{"formula": "diamond-cubic germanium", "case": "N_Ge center, at the measured lattice, charge 0, spin 1/2, about C3v symmetry, nucleus: Ge with 4 Ge at 2.45 to 2.48 Å, 4.21 Å from the atom with the most spin, mean of 3 alike", "xc": "HSE06 hybrid DFT", "remark": "probably depends on the cell's size; sensitive to the k-mesh; rough, as it's sensitive to the k-mesh; the isotropic part lacks core polarization", "smallest-magnitude principal value of the ⁷³Ge hyperfine tensor [MHz]": -2.70, "germanium-73 hyperfine tensor eigenvalue with the middle absolute value [MHz]": -2.83, "largest-magnitude principal value of the ⁷³Ge hyperfine tensor [MHz]": -4.29}
{"formula": "zinc-blende Si0.5Ge0.5", "case": "B_Si-V_Si associate, an ordered alloy, charge 0, spin 1/2, about Cs symmetry, nucleus: Ge with 4 Si at 2.40 to 2.41 Å, 4.0 Å from the atom with the most spin, mean of 2 alike", "xc": "HSE06 hybrid DFT", "remark": "the isotropic part lacks core polarization", "smallest-magnitude principal value of the ⁷³Ge hyperfine tensor [MHz]": -7.55, "germanium-73 hyperfine tensor eigenvalue with the middle absolute value [MHz]": -7.91, "largest-magnitude principal value of the ⁷³Ge hyperfine tensor [MHz]": -14.2}